Calculated properties

cubic WN (Pm-3m), Mo impurity, rich limits from the elemental reference phases or the onset of spontaneous vacancy formation, neglecting secondary compound phases
functional: r²SCAN
remark: not checked against measurements; this route is in doubt
equilibrium activation energy of diffusion as an interstitial, from its most stable site (W-rich): 5.90 eV
equilibrium activation energy of diffusion as an interstitial, from its most stable site (N-rich): 6.86 eV

atom of silicon replacing scandium at the coincidence interface joining the (111) face of Al3Sc to the (0001) face of titanium, occupying the Sc lattice site 3.6 Å from the boundary plane, 0.87 nm² of interface per impurity atom, 1:4 surface cell coincidence, in-plane misorientation 0°, Ti slab strained by -1.6% and -1.6%
functional: r²SCAN
remark: not checked against measurements; an idealized interface, with no sites tried inside the Ti
segregation energy from a substitutional site in bulk Al3Sc (negative if bound): -0.17 eV